Simulation summary

Task: estimate the DFT-HSE06 result for RuSbS in #14.
Answer: theoretical least direct gap 1.72 eV

Task: estimate the DFT-r2SCAN result for Li2AgBr3 in #164.
Answer: formation energy -1.30 eV per atom

Task: estimate the DFT-r2SCAN result for Li3Cu3V2Se8 in #160.
Answer: formation energy -0.83 eV per atom

Task: estimate the r2SCAN, from the Fermi surface result for A15 Nb3Bi.
Answer: mean plasma frequency 2.10 eV